Simulation summary

r2SCAN meta-GGA gives the Σ5 (210)[001] symmetric tilt CSL boundary in L1₂ Al3Sc with Sc substituted by Co (most stable site, one solute atom per 1.12 nm²) a shortest Co-Al distance from the solute of 2.40 angstrom, a shortest Co-Sc distance from the solute of 2.64 angstrom, a Hirshfeld spin moment of the Co solute of 0.00 μ_B and a cobalt solute atomic volume from Voronoi analysis of 13.7 Å³.
optB88-vdW//rev-vdW-DF2 predicts that the conversion of surface-bound Si2H6 to surface-bound SiH3SiH2 and one H adatom on Ir(111) with acac preadsorbed at an areal density of 3.1 nm⁻² (1.61 nm² cell, acac: acetylacetonate) (remark: the same calculation in rev-vdW-DF2 missed its lab check on clean surfaces' barriers; the layer has a lower arrangement that the search missed; the barrier may be too high, as the path starts above the reactants' lowest state; the layer rearranges into a higher form than its reference, and a lower one may exist; the search may have missed a lower arrangement of the layer; the saddle is mainly another motion than the bond's breaking) has a saddle-point energy with respect to the gaseous reactant of 0.24 eV.
HSE06 hybrid DFT predicts that Ag_B in free-standing monolayer h-BN (remark: such sites, shapes and spins missed their lab check) has a separation between the Ag atom and its closest neighbour, N, for q = -1 of 2.08 angstrom, a Bader charge of the Ag atom in charge state -1 of 0.68 e, a total spin moment, charge state -2 of 0.0 μ_B, a separation between the Ag atom and its closest neighbour, N, for q = -2 of 2.21 angstrom and a Bader charge of the Ag atom in charge state -2 of 0.49 e.
transition-state theory on r²SCAN+rVV10 predicts that the reaction O-H* + HfCp(NMe2)3 → O-Hf(NMe2)3* + CpH (HfCp(NMe2)3 = (cyclopentadienyl)tris(dimethylamido)hafnium) on amorphous HfO2 with 6.7 OH per nm² (1.19 nm² cell, gas at 10 Pa) (remark: this method missed its lab check on sticking probabilities; a higher saddle may lie on the way; crowded by its periodic images; includes a rearrangement of the surface; one patch of a glass that a learned potential made; other bonds change too; with estimated vibrations) has a log10 of the pre-exponential factor for the reaction from the adsorbed state in s⁻¹ at 250 °C of 12.5 and a base-10 logarithm of the unimolecular rate constant from the adsorbed state in s⁻¹ at 250 °C of 2.0.
HSE06 ΔSCF on r²SCAN+rVV10 geometries gives a C atom (in C5H6F3O2; bonded to 3 F and C) of reacted trifluoroacetylacetone (enol) (turned into C5H6F3O2 (with H from the slab, on Si)) on Si(100)-(2×1), with one H on each dimer atom (coverage 0.85 per nm²) (remark: its lab check passed, but had no case like this; other products may be lower) a C 1s BE (vs. E_vac of the adsorbate-free surface, one-point calibration to experiment) of 296.89 eV.
ωB97M-V//r²SCAN+rVV10 with a CCSD(T) cluster correction predicts that the etch step (*NH)(*O)2SiF + HF(g) + H2O(g) → (*O)2SiF2···*NH2 + H2O(g) (HF adding across the Si-N back bond, with H2O as the proton's relay; NH in place of one of the site's O neighbours) on α-cristobalite SiO2(101) with 4.9 single silanols per nm² (1.63 nm² cell) (remark: r2SCAN+rVV10 missed its lab check on barriers) has an activation energy from the adsorbed state of 1.04 eV, an energy of the transition state relative to the isolated reactants of -0.01 eV and a backward barrier from the adsorbed product state of 0.88 eV.
r2SCAN meta-GGA gives an O atom (bonded to 1 In, 1 Ga and 1 Zn; 3.56 Å from the defect) at interstitial H (charge +1; as a hydroxyl; nearest metals In at 2.7 Å, In at 2.8 Å, Zn at 2.9 Å, In at 3.2 Å and In at 3.6 Å) in a-InGaZnO4 (low density, 4.75 g/cc) (remark: such values missed their lab check; a learned potential made the glass; includes a lasting rearrangement of the glass) a ¹⁷O C_Q of 5.21 MHz and an EFG tensor asymmetry of 0.22.
ωB97M-V//ωB97X-D3(BJ) gives the gas-phase dissociation TiCpMe2⁻ → TiCpMe⁻ + CH3 (remark: not checked against measurements; a ground state's spin is unsure) a D(0 K) of 2.98 eV.
ωB97X-D3(BJ) gives the gas-phase ligand exchange TiF4 + SiCl4 → TiClF3 + SiCl3F an activation entropy at 298 K and 1 bar relative to the separated reactants on the singlet surface of -154.0 J/(mol K) and a change in zero-point energy on going from the free reactants to the singlet transition state of 2.9 kJ mol⁻¹.
TASK on r²SCAN geometries predicts that InP (F-43m) with C replacing 1.56% of the P atoms (3.1×10²⁰ cm⁻³) (periodic array of neutral dopants, at the undoped r2SCAN+rVV10 lattice, no spin-orbit coupling) (remark: not checked against measurements) has a VBM position above EF in the charged, jellium-compensated undoped cell with the same hole count of 0.116 eV.
HSE06 on r²SCAN geometries gives an O atom (bonded to 3 Ga; 3.39 Å from the defect) at interstitial H (charge +1; as a hydroxyl; nearest metals Zn at 2.4 Å, Zn at 2.5 Å, Zn at 2.7 Å, Ga at 3.1 Å and Ga at 3.1 Å) in a-InGaZnO (In:Ga:Zn = 1:2:1) (remark: such values missed their lab check; a learned potential made the glass) a ¹⁷O C_Q of 5.71 MHz.
r2SCAN meta-GGA predicts that an O atom (bonded to 3 Ga at 1.84 to 2.00 Å) in non-crystalline In-Ga oxide of metal composition In:Ga = 1:5 (defect-free, quenched sample 1) (remark: such values missed their lab check; a learned potential made the glass) has a ¹⁷O C_Q of 4.30 MHz and an EFG tensor asymmetry of 0.53.
optB88-vdW//r²SCAN+rVV10 gives the reaction Ru(EtCp)2 → C14H17Ru* + H* (by C-H scission; Ru(EtCp)2 = bis(ethylcyclopentadienyl)ruthenium) at a full inhibitor layer of 3-hexyne (bound by hexyne → C6H9* + ½ H2; 3.4 per nm²) on clean (0001) surface of cobalt (1.47 nm² cell) (remark: not checked against measurements) an energy change of reaction from isolated reactants to adsorbed products of 1.02 eV.
PBE0-D3(BJ)//ωB97X-D3(BJ) gives the gas-phase dissociative ionization e⁻ + CH2(SiMe3)2 → CH2SiMe3⁺ (rearranged) + SiMe3 + 2 e⁻ (parent molecule: bis(trimethylsilyl)methane) (remark: not checked against measurements) a 0 K thermochemical threshold energy of 10.18 eV.
r²SCAN+rVV10 gives polar orthorhombic (Pca21) HfO2 with Yb on 12.5% of the cation sites and compensating vacancies on 3.12% of the O sites (stress-free, one quasi-random Hf28Yb4O62 cell) a unit-cell volume per cation site of 33.68 Å³ and an average polar distortion amplitude per anion, measured from the fluorite positions of 0.242 angstrom.
r²SCAN-D4/SMD//B3LYP-D4 with no outer waters predicts that the aqueous conversion of [ScCl(H2O)7]²⁺ (square antiprismatic, singlet) to [ScCl(H2O)6]²⁺ (pentagonal bipyramidal, singlet) (balanced by liquid water) (remark: not checked against measurements) has a ΔG⦵ at 25 °C of -7.5 kJ mol⁻¹.